Computed values

- a free-standing (101) film of 5 cation layers cut from tetragonal (P42/nmc) HfO2, indexed on a 3.6 × 3.6 × 5.2 Å cell, with 3 HCl taken up on each face per 45 Å² cell: r2SCAN+rVV10 (remark: not checked against measurements; it may have no barrier to the lower form; only metastable) surface stress f along the 7.13 Å cell axis (f > 0 for tension) 0.15 N/m, surface stress τ transverse to the 7.13 Å unit-cell edge (τ > 0 tensile) 2.03 N/m, absolute shear surface stress along the 7.13 Å lattice vector 0.62 N/m